Computed values

Within r2SCAN, a Ga atom (neighbours O at 1.80, 1.86 and 1.97 Å; H at 1.56 Å; nearest metal Zn at 2.78 Å; 1.56 Å from the defect) at interstitial H (charge -1; as H on metal; nearest metals Ga at 1.6 Å, Zn at 2.4 Å, Ga at 3.3 Å, Zn at 3.4 Å and Zn at 3.5 Å) in low-density amorphous InGaZnO4 (4.75 g/cm³) (remark: such values missed their lab check; a learned potential made the glass; usually not the lowest form at this charge) is found to have a C_Q(⁷¹Ga) of 28.6 MHz and a quadrupolar asymmetry parameter ηQ of 0.54.
A Ga atom (neighbours O at 1.81, 1.84, 1.85 and 1.91 Å; nearest metal Ga at 3.12 Å; 2.4 Å from the defect) at interstitial H (charge +1; as a hydroxyl; nearest metals Ga at 2.3 Å, Ga at 2.4 Å, Ga at 2.4 Å, Ga at 2.8 Å and Ga at 3.0 Å) in am-Ga2O3 was studied in r2SCAN (remark: such values missed their lab check; a learned potential made the glass), where its C_Q(⁷¹Ga) equals 15.3 MHz and its quadrupolar asymmetry parameter ηQ equals 0.67.